Simulation summary

Calculations on a sodium dopant on a strontium site (NaSr) in Sr<sub>3</sub>MoO<sub>6</sub> (space group R-3, #148) with r2SCAN, against HSE06's band edges yield a defect's donor level, below the conduction-band bottom of 2.77 eV, a defect's acceptor level, above the valence-band top of 1.33 eV and a defect's deepest level, from the nearer band edge of 1.33 eV.
Calculations on a (113) slab of GdZrCu<sub>4</sub>Si<sub>4</sub> (space group P4/mmm, #123) with r2SCAN yield a work function of 4.36 eV.